First-principles data

crystal	system	method	result
an isolated pair of neutral Ge and Lu atoms	lowest electronic state found, spin-unrestricted	scalar-relativistic r2SCAN	mean-square total spin ⟨S²⟩ at a distance of 0.8 Å 0.75; mean-square total spin ⟨S²⟩ at a distance of 0.9 Å 0.75; mean-square total spin ⟨S²⟩ at a distance of 1 Å 0.75; mean-square total spin ⟨S²⟩ at a distance of 1.1 Å 0.76; mean-square total spin ⟨S²⟩ at a distance of 1.2 Å 0.76; mean-square total spin ⟨S²⟩ at a distance of 1.3 Å 0.76
manganese–zinc neutral-atom pair in isolation	for the lowest-energy unrestricted determinant found	scalar-relativistic r2SCAN	mean-square total spin ⟨S²⟩ at a distance of 0.25 Å 0.75; mean-square total spin ⟨S²⟩ at a distance of 0.3 Å 0.76; mean-square total spin ⟨S²⟩ at a distance of 0.35 Å 0.76; mean-square total spin ⟨S²⟩ at a distance of 0.4 Å 0.75; mean-square total spin ⟨S²⟩ at a distance of 0.45 Å 0.75; mean-square total spin ⟨S²⟩ at a distance of 0.5 Å 0.91